{"compound": "BaZn2Bi2", "space_group": "P-3m1", "method": "GGA-PBEsol", "density of electronic states g(E) within roughly 0.2 eV on either side of the Fermi level [states/eV per atom]": 0.088, "elastic constant C11 [GPa]": 71.51, "elastic constant C12 [GPa]": 23.97, "elastic constant C13 [GPa]": 27.03, "elastic constant C33 [GPa]": 61.50, "elastic constant C44 [GPa]": -10.07}
{"compound": "Co-Ni compound Co5Ni3", "space_group": "Cmmm", "method": "DFT-LDA", "density of electronic states g(E) within roughly 0.2 eV on either side of the Fermi level [states/eV per atom]": 1.149, "spin polarization near EF [%]": -70.05, "maximum spin magnetic moment on a single atom [μ_B]": 1.589}
{"compound": "lanthanum rhodium gallium germanide (La2RhGa4Ge2)", "space_group": "I4/mmm", "method": "GGA-PBEsol", "density of electronic states g(E) within roughly 0.2 eV on either side of the Fermi level [states/eV per atom]": 0.452, "arithmetic mean of the Voigt and Reuss shear moduli [GPa]": 49.02, "modulus of elasticity (Hill average) [GPa]": 123.1, "elastic constant C11 [GPa]": 157.9, "elastic constant C12 [GPa]": 47.72, "elastic constant C13 [GPa]": 43.34}
{"compound": "Ag1 F1 La1 Sb1", "space_group": "P4/nmm", "method": "v2-sregTM", "density of electronic states g(E) within roughly 0.2 eV on either side of the Fermi level [states/eV per atom]": 0.033}
{"compound": "lanthanum ruthenium lead silicide (LaRuPbSi)", "space_group": "P2_1/m", "system": "+1% [010] uniaxial strain", "method": "r²SCAN", "density of electronic states g(E) within roughly 0.2 eV on either side of the Fermi level [states/eV per atom]": 0.378, "strain energy Es [meV/atom]": 0.813, "uniaxial normal stress (compression negative) [GPa]": 1.216}
{"compound": "hafnium zirconium carbide (Hf4ZrC4)", "space_group": "I4/m", "method": "DFT-LDA", "density of electronic states g(E) within roughly 0.2 eV on either side of the Fermi level [states/eV per atom]": 0.257}
{"compound": "Y3Co2In3", "space_group": "P-62m", "method": "r²SCAN", "density of electronic states g(E) within roughly 0.2 eV on either side of the Fermi level [states/eV per atom]": 0.801}
{"compound": "Co3Ge2S2", "space_group": "R-3m", "system": "+2.25% shear strain between [0001] and [1-100]", "method": "DFT-LDA", "density of electronic states g(E) within roughly 0.2 eV on either side of the Fermi level [states/eV per atom]": 0.614, "spin polarization near EF [%]": 14.03, "maximum spin magnetic moment on a single atom [μ_B]": 0.159, "strain energy Es [meV/atom]": 1.679, "tangential stress [GPa]": 1.846}
{"compound": "ordered In0.5Ga0.5As", "space_group": "Cmmm", "method": "mBEEF", "density of electronic states g(E) within roughly 0.2 eV on either side of the Fermi level [states/eV per atom]": 0.460}
{"compound": "ordered Sn0.25Ge0.75", "space_group": "R3m", "method": "r²SCAN", "density of electronic states g(E) within roughly 0.2 eV on either side of the Fermi level [states/eV per atom]": 0.035}
{"compound": "hafnium tin manganese nitride (HfSnMnN)", "space_group": "Cmcm", "method": "HSE", "density of electronic states g(E) within roughly 0.2 eV on either side of the Fermi level [states/eV per atom]": 0.485}
{"compound": "titanium molybdenum sulfide (TiMo2S6)", "space_group": "Cm", "system": "(100) in-plane biaxial strain of -2%", "method": "rev-vdW-DF2", "density of electronic states g(E) within roughly 0.2 eV on either side of the Fermi level [states/eV per atom]": 0.452, "strain energy Es [meV/atom]": 6.652, "average of the two in-plane principal stresses (tension taken as positive) [GPa]": -2.927}
{"compound": "cadmium rhodium silicide (CdRhSi2)", "space_group": "P4/nmm", "method": "GGA-PBEsol", "density of electronic states g(E) within roughly 0.2 eV on either side of the Fermi level [states/eV per atom]": 0.294}
{"compound": "Ta3WFe2", "space_group": "P4/mmm", "method": "TM", "density of electronic states g(E) within roughly 0.2 eV on either side of the Fermi level [states/eV per atom]": 0.776, "spin polarization near EF [%]": 32.76, "maximum spin magnetic moment on a single atom [μ_B]": 1.066}
{"compound": "Nb-W-Pt-Al compound NbW2Pt2Al4", "space_group": "C222", "system": "at 8 GPa", "method": "r²SCAN", "remark": "doubtful: the average over energy may be far from the value at the Fermi level itself, and can even change the other way", "density of electronic states g(E) within roughly 0.2 eV on either side of the Fermi level [states/eV per atom]": 0.615}
{"compound": "Ni-In compound Ni4In", "space_group": "Imma", "method": "r²SCAN-L", "density of electronic states g(E) within roughly 0.2 eV on either side of the Fermi level [states/eV per atom]": 0.857, "spin polarization near EF [%]": -46.59, "maximum spin magnetic moment on a single atom [μ_B]": 0.380}
{"compound": "Au-In compound AuIn2", "space_group": "Fm-3m", "system": "-1.5% [111] uniaxial strain", "method": "r²SCAN", "density of electronic states g(E) within roughly 0.2 eV on either side of the Fermi level [states/eV per atom]": 0.331, "avg. Fermi velocity vF [10⁵ m/s]": 11.97, "strain energy Es [meV/atom]": 0.431, "uniaxial normal stress (compression negative) [GPa]": -0.774}
{"compound": "vanadium tin selenide (VSn2Se6)", "space_group": "C2/m", "method": "rev-vdW-DF2", "density of electronic states g(E) within roughly 0.2 eV on either side of the Fermi level [states/eV per atom]": 0.543, "spin polarization near EF [%]": 47.67, "maximum spin magnetic moment on a single atom [μ_B]": 0.867}
{"compound": "Ta-W-Ru compound Ta3W3Ru2", "space_group": "Immm", "method": "MGGAC", "density of electronic states g(E) within roughly 0.2 eV on either side of the Fermi level [states/eV per atom]": 0.965}
{"compound": "yttrium ruthenium aluminum antimonide (YRu3AlSb)", "space_group": "P-6m2", "method": "GGA-PBEsol", "remark": "doubtful", "density of electronic states g(E) within roughly 0.2 eV on either side of the Fermi level [states/eV per atom]": 0.959}
{"compound": "titanium telluride (Ti5Te4)", "space_group": "I4/m", "method": "vdW-DF", "density of electronic states g(E) within roughly 0.2 eV on either side of the Fermi level [states/eV per atom]": 0.795}
{"compound": "Ni-Au compound NiAu5", "space_group": "C2/m", "method": "DFT-LDA", "density of electronic states g(E) within roughly 0.2 eV on either side of the Fermi level [states/eV per atom]": 0.450}
{"compound": "D03 Fe3Ga", "space_group": "Fm-3m", "experiment": "ordered moment = 1.5 μB (for Fe, 298 K, site A)", "method": "v2-sregTM", "density of electronic states g(E) within roughly 0.2 eV on either side of the Fermi level [states/eV per atom]": 0.932, "avg. Fermi velocity vF [10⁵ m/s]": 2.660, "spin polarization near EF [%]": -46.28, "maximum spin magnetic moment on a single atom [μ_B]": 2.330}
{"compound": "W-Mo-Ru-Cu compound WMoRuCu", "space_group": "Pmm2", "method": "WC", "density of electronic states g(E) within roughly 0.2 eV on either side of the Fermi level [states/eV per atom]": 0.754, "avg. Fermi velocity vF [10⁵ m/s]": 3.925}